Q: What does r²SCAN give for double perovskite Ca2InO6Os (at 300 kelvin)?
A: The third-order force as a percentage of the second-order force for classical thermal displacements is 16, the % of heat-carrying phonon scattering from 4ph processes is 10 and the coherences' conductivity κ_C as a percentage of total lattice thermal conductivity is 9.

Task: estimate the r²SCAN result for CuIn4MnS8 [No. 160] (at 300 kelvin).
Answer: third-order force as a percentage of the second-order force for classical thermal displacements 20, % of heat-carrying phonon scattering from 4ph processes 7 and coherences' conductivity κ_C as a percentage of total lattice thermal conductivity 7

Task: estimate the r2SCAN+U result for IrNi2O6Zn [No. 146] (at 300 kelvin).
Answer: third-order force as a percentage of the second-order force for classical thermal displacements 15, % of heat-carrying phonon scattering from 4ph processes 12 and coherences' conductivity κ_C as a percentage of total lattice thermal conductivity 3

Task: estimate the r²SCAN result for AgO8ScTe2 [No. 65] (at 600 kelvin).
Answer: third-order force as a percentage of the second-order force for classical thermal displacements 22, % of heat-carrying phonon scattering from 4ph processes 15 and coherences' conductivity κ_C as a percentage of total lattice thermal conductivity 17